Simulation summary

[r2SCAN] Hf2ZnIn, (110) film, about 8 Å thick, with Al for the outermost In: density of states within about 0.2 eV of the Fermi level = 0.892 states/eV per atom
[PBEsol] Mo4V(0001) surface (R-3m, No. 166), 4.5 Å thick layer: surface energy = 3.40 J/m2